Computed values

formula; space group; case; method; remark; result
Mn cluster of 5 atoms on β-Si3N4(10-10) carrying 4.5 NH2/nm² and 4.5 NH/nm²; -; lowest form found, unreacted with the surface; r2SCAN+rVV10; "this method missed its lab check; may include a change of the surface itself"; energy required to detach a single atom from the cluster onto the bare surface as an isolated adatom 1.44 eV
tantalum disilicide; P6_222; O_i migration; r²SCAN; "not checked against measurements; reaching this path from the most stable site may cost more; by separate channels that join only at a higher energy"; "energy barrier to diffusion parallel to the (001) plane uncorrected for zero-point vibrations 0.46 eV; energy barrier to diffusion parallel to the (001) plane including zero-point vibrational energy 0.45 eV"
HCOOH* → HCO* + OH* on Mo(321) precovered with 7.2 Cl atoms/nm²; -; 1.11 nm² cell; harmonic transition-state theory on RPBE//rev-vdW-DF2; -; log10 of the backward rate constant in site⁻¹ s⁻¹ at 300 °C and unit coverages -5.2
rutile SnO2; P42/mnm; Ni on Sn's site, charge -2, spin 1, about D2h symmetry, nucleus: O with 2 Sn at 2.01 Å and 1 Ni at 2.08 Å, 2.08 Å from the atom with the most spin, mean of 2 alike; HSE; -; "¹⁷O A_iso -27.5 MHz; anisotropic part b of the ¹⁷O hyperfine interaction (A∥ = a_iso + 2b) -2.96 MHz; ¹⁷O quadrupole coupling constant 6.50 MHz; asymmetry parameter η 0.48; spin density integrated over the atom's Voronoi cell 0.027 electrons; PAW-sphere s spin population of the atom 0.006 electrons"
aqueous cleavage of the Al-N bond of Al(NH2)2(NH3)-NHAl(NH2)2(NH3) (a cluster model of AlN) by H2O2 (keeping its O-O bond); -; 3 further explicit waters, etchant at 1 mol/L, a path on which the metal first binds the new group; ωB97M-V/C-PCM//B3LYP-D4; "this method missed its lab check; the metal has fewer neighbors than in many solids, so may react far more easily than its film; the metal may hold too few waters; ωB97M-V's barriers on metals are below measured ones; forms with a further bridge, which can be much lower, were left out"; "ΔG‡ at 25 °C (maximum rise in G from the reactants or any prior on- or off-path minimum) 42.0 kJ mol⁻¹; log10 of the pseudo-first-order Eyring rate constant per bond in s⁻¹ at 25 °C and 1 mol/L etchant 5.4"
near-interface V_P, fully strained (pseudomorphic) In0.5Ga0.5P on GaAs(001); -; 0.7 Å into the In0.5Ga0.5P from interface 1, at a site bonded to 3 Ga + 1 In, Fermi level at the VBM of GaAs, against black P; HISS; "one site in one model; not checked against measurements"; "formation energy (q = +3) 2.89 eV; formation energy (q = +2) 2.94 eV; formation energy (q = +1) 2.70 eV; formation energy (q = 0) 3.60 eV"
α-cristobalite SiO2(101) surface with 4.9 single silanol groups per nm²; -; "Mo atom (in C8H19MoN2S; bonded to 2 N and S, and to O of the surface) of the adsorbed product of the step O-Mo(NtBu)2(NMe2)* + H2S → O-Mo(NtBu)2(SH)* + HNMe2 (earlier: Mo(NtBu)2(NMe2)2 binds at O-H and loses NMe2 as HNMe2), coverage 0.61 per nm²"; HSE06 ΔSCF on r2SCAN+rVV10 geometries; "its lab check passed, but had no case like this; its calibration, in a metal, may not carry over; the product may have lower forms; less sure for a transition metal in a compound"; binding energy E_b of the molybdenum 3d5/2 level with respect to the vacuum level of the surface without adsorbates (calibrated to one measured line) 236.82 eV
amino-functionalized (001) facet of monoclinic-phase HfO2, carrying 3.8 NH2 bridges and 3.8 OH bridges per nm²; -; "surface Hf atom (bonded to 5 O and N, and to O of the adsorbate; 1.3 Å below the adsorbate-free surface's top heavy atom) beside intact adsorbed RuO4, coverage 0.95 per nm²"; r2SCAN ΔSCF on r2SCAN+rVV10 geometries; "its lab check passed, but had no case like this; the surface is metastable, as it has a lower form; its calibration, in a metal, may not carry over; less sure for a transition metal in a compound"; binding energy E_b of the hafnium 4f7/2 level with respect to the vacuum level of the surface without adsorbates (calibrated to one measured line) 20.62 eV